DFT results

formula; case; theory; remark; log10 of the net rate per site in s⁻¹, ignoring competing reactions (150 °C); log10 of the net rate per site in s⁻¹, ignoring competing reactions (250 °C); log10 of the net rate per site in s⁻¹, ignoring competing reactions (350 °C)
amorphous SiO2 with 4.1 OH per nm²; "reaction O-H* + Ru(tmm)(CO)3 → O-Ru(CO)3(tmm·H)* (Ru(tmm)(CO)3 = tricarbonyl(trimethylenemethane)ruthenium) at a full inhibitor layer of 1,3-diisopropylimidazol-2-ylidene (bound by IiPr + H* → C9H17N2*; 0.7 per nm²), 1.45 nm² cell, gas at 10 Pa"; transition-state theory on r2SCAN+rVV10; "not checked against measurements; one patch of a glass that a learned potential made; the product can fall back, so it assumes a further step that takes 1 s; the slab has a lower form; with estimated vibrations"; -6.2; -7.4; -8.5